{"formula": "zinc germanium phosphide", "sg": "P4̄m2, #115", "case": "substitutional S on the P site (S_P), 1/16 substitution", "xc": "DFT (PBEsol)", "lattice constant a [Å]": 3.833, "lattice constant c [Å]": 5.420, "mean distance from the doped site to its 4 nearest neighbours [Å]": 2.411, "change in volume per atom [%]": 0.829}
{"formula": "chalcopyrite lithium indium telluride", "xc": "DFT (r2SCAN)", "lattice constant a [Å]": 6.488, "lattice constant c [Å]": 12.67, "measured": "a = 6.418, c = 12.498 Å (chalcopyrite)"}
{"formula": "indium arsenide", "xc": "DFT (r2SCAN)", "lattice constant a [Å]": 6.109, "measured": "a = 6.058 Å (zincblende, ambient conditions)"}
{"formula": "VWN2", "sg": "Pmm2", "case": "Mo substituting for W, 1 in 8", "xc": "DFT (PBEsol)", "lattice constant a [Å]": 2.742, "lattice constant b [Å]": 2.800, "lattice constant c [Å]": 4.824, "mean distance from the doped site to its 6 nearest neighbours [Å]": 2.146, "change in volume per atom [%]": -0.154}
{"formula": "ScGaAl2N4", "sg": "P3m1", "xc": "DFT (PBEsol)", "lattice constant a [Å]": 3.219, "lattice constant c [Å]": 10.34}
{"formula": "HfZrN2", "sg": "P4/mmm", "case": "W substituting for Zr, under -0.8% of biaxial strain in the (001) plane, 1 in 8", "xc": "DFT (PBEsol)", "lattice constant a [Å]": 3.173, "lattice constant c [Å]": 4.513, "mean distance from the doped site to its 6 nearest neighbours [Å]": 2.233, "change in volume per atom [%]": -0.599}
{"formula": "ordered CoGe₀.₂₅Si₀.₇₅", "sg": "R3, #146", "case": "substitutional Pt on the Co site (Pt_Co) (next to 6 Co, 1 Ge and 6 Si), 1/16 substitution", "xc": "DFT (PBE)", "lattice constant a [Å]": 6.370, "lattice constant c [Å]": 7.889, "mean distance from the doped site to its 13 nearest neighbours [Å]": 2.650, "change in volume per atom [%]": 1.988}
{"formula": "LiF₂H", "sg": "R3̄m, #166", "xc": "DFT (PBE)", "lattice constant a [Å]": 3.042, "lattice constant c [Å]": 13.21, "measured": "a = 3.003, c = 13.186 Å (CsCl2I type)"}
{"formula": "germanium nitride", "sg": "I4̄3d, #220", "case": "substitutional O on the N site (O_N), 1/16 substitution", "xc": "DFT (PBE)", "lattice constant a [Å]": 6.924, "mean distance from the doped site to its 3 nearest neighbours [Å]": 1.955, "change in volume per atom [%]": 2.025}
{"formula": "LaPd2Ge2", "sg": "Fmmm", "case": "Al substituting for Ge, under +1.6% of biaxial strain in the (110) plane (on the ordered crystal's own axes), 25% Al", "xc": "DFT (PBE)", "lattice constant a [Å]": 6.101, "lattice constant b [Å]": 6.339, "lattice constant c [Å]": 10.36, "mean distance from the doped site to its 5 nearest neighbours [Å]": 2.538, "change in volume per atom [%]": -0.362}
{"formula": "ordered MgSe₀.₇₅S₀.₂₅", "sg": "Pm3̄m, #221", "case": "substitutional Sb on the S site (Sb_S), 1/4 substitution", "xc": "DFT (PBE)", "lattice constant a [Å]": 5.489, "mean distance from the doped site to its 6 nearest neighbours [Å]": 2.906, "change in volume per atom [%]": 2.842}
{"formula": "Pb2STe", "sg": "R-3m", "case": "P substituting for S, 1 in 7", "xc": "DFT (PBEsol)", "lattice constant a [Å]": 4.341, "lattice constant c [Å]": 21.41, "mean distance from the doped site to its 6 nearest neighbours [Å]": 2.897, "change in volume per atom [%]": -1.090}
{"formula": "zinc telluride", "case": "substitutional Sb on the Te site (Sb_Te), 1/16 substitution", "xc": "DFT-LDA", "lattice constant a [Å]": 5.999, "mean distance from the doped site to its 4 nearest neighbours [Å]": 2.538, "change in volume per atom [%]": -0.267}
{"formula": "ordered Sc₀.₂₅In₀.₇₅N", "sg": "P4̄3m, #215", "case": "substitutional As on the N site (As_N), 1/16 substitution", "xc": "DFT (PBEsol)", "lattice constant a [Å]": 5.012, "mean distance from the doped site to its 4 nearest neighbours [Å]": 2.518, "change in volume per atom [%]": 3.749}
{"formula": "MgCdZnO3", "sg": "Cm", "xc": "DFT (r2SCAN)", "lattice constant a [Å]": 12.30, "lattice constant b [Å]": 3.344, "lattice constant c [Å]": 7.886, "density [g/cm³]": 5.263, "mean distance to the nearest neighbour [Å]": 2.003, "β of the conventional cell [°]": 103.4}
{"formula": "cuprite (copper(I) oxide)", "case": "substitutional N on the O site (N_O), 12.5% N-doped", "xc": "DFT (r2SCAN)", "lattice constant a [Å]": 4.251, "mean distance from the doped site to its 4 nearest neighbours [Å]": 1.804, "change in volume per atom [%]": -0.409}
{"formula": "copper", "case": "(111)-oriented slab, around 10 Å in thickness", "xc": "DFT (PBEsol)", "lattice constant a [Å]": 2.530, "mean distance to the nearest neighbour [Å]": 2.519, "height between the outermost atoms [Å]": 8.217}
{"formula": "Ti4C3", "sg": "R-3m", "xc": "DFT (PBE)", "lattice constant a [Å]": 3.544, "lattice constant c [Å]": 24.53}
{"formula": "TaMo", "sg": "Cmmm, #65", "xc": "DFT (PBEsol)", "lattice constant a [Å]": 3.198, "lattice constant b [Å]": 4.606, "lattice constant c [Å]": 4.442, "density [g/cm³]": 14.05, "mean distance to the nearest neighbour [Å]": 2.737, "shortest distance between two atoms [Å]": 2.737}
{"formula": "NiCuAl", "sg": "P3m1, #156", "case": "substitutional Cd on the Cu site (Cd_Cu), 25% Cd-doped", "xc": "DFT (PBE)", "lattice constant a [Å]": 2.737, "lattice constant c [Å]": 6.193, "mean distance from the doped site to its 12 nearest neighbours [Å]": 2.747, "change in volume per atom [%]": 6.510}
{"formula": "Cd₃S₂Se", "sg": "P3m1, #156", "xc": "DFT (r2SCAN)", "lattice constant a [Å]": 4.215, "lattice constant c [Å]": 10.34}
{"formula": "OsRhAl₂", "sg": "Fm3̄m, #225", "xc": "DFT (PBEsol)", "lattice constant a [Å]": 5.963, "density [g/cm³]": 10.88, "mean distance to the nearest neighbour [Å]": 2.582, "shortest distance between two atoms [Å]": 2.582}
{"formula": "Sr₂ZrMnO₆", "sg": "P4/mmm, #123", "xc": "DFT-LDA", "lattice constant a [Å]": 3.975, "lattice constant c [Å]": 7.762, "density [g/cm³]": 5.650, "mean distance to the nearest neighbour [Å]": 2.071, "mean distance from Zr to its 6 nearest neighbours [Å]": 2.016}
{"formula": "Sc₂Ti₂O₇", "sg": "C2/m, #12", "case": "substitutional Mg on the Sc site (Mg_Sc), 25% Mg-doped", "xc": "DFT (r2SCAN)", "lattice constant a [Å]": 6.358, "lattice constant b [Å]": 8.876, "lattice constant c [Å]": 5.177, "mean distance from the doped site to its 6 nearest neighbours [Å]": 2.139, "change in volume per atom [%]": -0.706}
{"formula": "NaAgCl₂", "sg": "P2/m, #10", "case": "substitutional S on the Cl site (S_Cl) (site 3 of 4), 1/12 substitution", "xc": "DFT (PBE)", "lattice constant a [Å]": 6.970, "lattice constant b [Å]": 3.916, "lattice constant c [Å]": 9.846, "mean distance from the doped site to its 6 nearest neighbours [Å]": 2.664, "change in volume per atom [%]": -0.629}
{"formula": "ordered CdSn₀.₅Ge₀.₅O₃", "sg": "R3, #146", "xc": "DFT (PBEsol)", "lattice constant a [Å]": 5.419, "lattice constant c [Å]": 13.45}
{"formula": "In₃P₂Sb", "sg": "P2, #3", "xc": "DFT (r2SCAN)", "lattice constant a [Å]": 6.121, "lattice constant b [Å]": 6.128, "lattice constant c [Å]": 9.661}
{"formula": "TaRu₂Al", "sg": "P4/mmm, #123", "case": "substitutional Ag on the Ru site (Ag_Ru), 1/16 substitution", "xc": "DFT (PBEsol)", "lattice constant a [Å]": 3.088, "lattice constant c [Å]": 6.081, "mean distance from the doped site to its 14 nearest neighbours [Å]": 2.878, "change in volume per atom [%]": 0.971}
{"formula": "AlGaB4N6", "sg": "Pm", "case": "Si substituting for B (site 1 of 4), 1 in 8", "xc": "DFT (r2SCAN)", "lattice constant a [Å]": 4.849, "lattice constant b [Å]": 2.803, "lattice constant c [Å]": 6.914, "mean distance from the doped site to its 4 nearest neighbours [Å]": 1.780, "change in volume per atom [%]": 4.086}
{"formula": "VS2", "sg": "R-3m", "xc": "PBE+D3(BJ)", "lattice constant a [Å]": 3.128, "lattice constant c [Å]": 17.48, "density [g/cm³]": 3.871, "mean distance to the nearest neighbour [Å]": 2.332, "mean spacing of the layers [Å]": 5.825}
{"formula": "Hf₃TaC₄", "sg": "P4/mmm, #123", "case": "substitutional Mn on the Ta site (Mn_Ta), 1/4 substitution", "xc": "DFT (PBEsol)", "lattice constant a [Å]": 3.222, "lattice constant c [Å]": 9.075, "mean distance from the doped site to its 6 nearest neighbours [Å]": 2.251, "change in volume per atom [%]": -0.696}
{"formula": "GeBiSbTe₄", "sg": "R3m, #160", "xc": "rev-vdW-DF2", "lattice constant a [Å]": 4.316, "lattice constant c [Å]": 41.53, "density [g/cm³]": 6.795, "mean distance to the nearest neighbour [Å]": 3.011, "mean spacing of the layers [Å]": 13.84}